When Ag4AlSnSb2 (P-4m2) is calculated with r2SCAN, the electronic density of states near the Fermi level (within about 0.2 eV) is 0.284 states/eV per atom.